Calculated properties

bare Mo(110) surface, surface Mo atom (bonded to 10 Mo, and to O of the adsorbate; 0.1 Å above the adsorbate-free surface's top heavy atom; one of 3 alike) beside intact adsorbed Si(OEt)4, coverage = 0.89/nm2 | RPBE ΔSCF on r²SCAN+rVV10 geometries (remark: its lab check passed, but had no case like this; partly dissociated, with a bond stretched by over 18%) | core-level Mo 3d5/2 binding energy (from the Fermi level, calibrated to one measured line): 227.84 eV | core-level Mo 3d5/2 binding-energy shift (relative to the substrate's own line): -0.06 eV